Calculated properties

[r2SCAN] Cs3AsTe4(011) surface (space group No. 62) (remark: may be polar): surface energy σ = 0.18 J m⁻²
[r2SCAN] ZrRhBi(110) surface (space group No. 216): surface energy σ = 1.47 J m⁻²
[r2SCAN] Ba3Al6Ge2O16(110) surface (space group No. 5): surface energy σ = 1.25 J m⁻²
[r2SCAN+rVV10] RbAgCdTe2(103) surface (space group No. 119) (remark: may be polar): surface energy σ = 0.36 J m⁻²